DFT results

1. ordered K0.5Rb0.5UO3 (Fm-3m, no. 225): SevenNet-l3i5 (machine-learned potential) ΔEf -2.90 eV per atom
2. SrZnSn2 (P2_1/m, no. 11): PET-MAD-S 1.6 (machine-learned potential) G_VRH 21.08 GPa, Young's modulus (Voigt–Reuss–Hill average) 54.33 GPa, Poisson's ratio (Hill) 0.289, polycrystalline longitudinal elastic wave velocity vl 3.461 km s⁻¹, polycrystalline transverse sound velocity 1.887 km s⁻¹, Debye temperature ΘD from the average sound velocity 207.9 K
3. RuCoNi (Pmm2), (010) surface, 5.3 Å film: vdW-DF-cx calculated Eg 0.00 eV
4. SrCa2Ga (P4/mmm, no. 123): PET-OMat-S (machine-learned potential) wavenumber of the lowest-lying optical phonon at the Brillouin zone centre (negative if imaginary) 55.07 cm⁻¹
5. rutile VO2 (P42/mnm): HSE06 hybrid DFT electron spin polarization in an energy window around EF 99.92 %, max. atomic spin moment ms 0.893 μB
6. MgC2 (P4_2/mnm, no. 136), ruthenium substituting for magnesium, 1 in 16: HSE06 hybrid DFT lattice parameter along the a axis 3.910 Å, c lattice constant 4.894 Å, doped-site bond distance d_avg, averaged over the 2 nearest neighbours 2.044 Å, change in average atomic volume -1.992 %
7. K2NaNbSe4 (I-42m, no. 121), (001)-oriented surface, 10.9 Å film: r2SCAN meta-GGA calculated lowest direct bandgap 1.752 eV
8. TaWS3Te (P1), neutral Te-on-Ta antisite (6-fold site), 24-atom cell, from the pure elements: rVV10 formation energy 5.69 eV
9. WPt8 (I4/mmm, no. 139), (001)-oriented surface, 5.8 Å film: HSE06 hybrid DFT (remark: doubtful: it includes the strain energy of another functional's geometry) surface formation energy 2.33 J/m²
10. RbBaBr3 (Pmmn, no. 59), strontium substituting for rubidium, 1 in 6: HSE06 hybrid DFT substitution energy 0.71 eV
11. trirutile MgBi2O6, cobalt substituting for magnesium, 1 in 4: r²SCAN0 calculated widest DOS gap near the Fermi level EF 1.297 eV, calculated energy gap between occupied and unoccupied states 1.297 eV, total spin moment ms of the cell 3 μB, max. atomic spin moment ms 2.739 μB [expt.: undoped MgBi2O6 (P42/mnm): optical gap 1.61 eV (diffuse reflectance)]
12. Mn2Ge (P6_3/mmc, no. 194), arsenic substituting for germanium, 16.7% As: PBEsol+DMFT largest screened d-shell local moment in the paramagnetic phase 2.619 μB, maximum equal-time d-shell moment 3.002 μB
13. PdAuSnSb, (11-20) film, about 8 Å thick, with Pb for the outermost Sn: optPBE-vdW work function φ 4.53 eV
14. Mg5Cu, thin film exposing the (10-10) face, about 9 Å thick ({11-20} on the underlying hexagonal axes), with Ag for the outermost Mg: TM work function φ 4.24 eV
15. ScIr2In (Fm-3m, no. 225), neutral indium-site vacancy, 32-atom cell: DFT (PBEsol) (remark: doubtful: the average over energy may be far from the value at the Fermi level itself, and can even change the other way) electronic density of states near the Fermi level (within about 0.4 eV) 0.322 states/eV per atom
16. LiTi3O6 (R3, no. 146), neutral titanium-site vacancy (site 1 of 3), 40-atom cell, from the pure elements: PET-OMat-S (machine-learned potential) formation energy 3.48 eV